DFT results

crystal, symmetry, case, method, result, measured
tetragonal perovskite barium titanate, -, external pressure of 4 GPa, PBEsol, lattice constant a 3.938 Å; lattice constant c 3.970 Å; density 6.289 g/cm³; mean distance to the nearest neighbour 2.092 Å; shortest distance from Ba to its first shell of neighbours 2.763 Å; longest distance from Ba to its first shell of neighbours 2.829 Å, "BaTiO3 (P4mm) at ambient pressure: a = 4.01 Å; BaTiO3 (tetragonal, P4mm) at ambient pressure: density 6.02 g/cm³ (calculated from crystal structure)"
VNbCSi, R3m, -, PET-MAD-S 1.6 (machine-learned potential), elastic constant C44 106.6 GPa; Poisson's ratio (Hill average) 0.294; longitudinal speed of sound in a polycrystal 7.273 km/s; transverse speed of sound in a polycrystal 3.927 km/s; elastic Debye temperature 558.5 K, -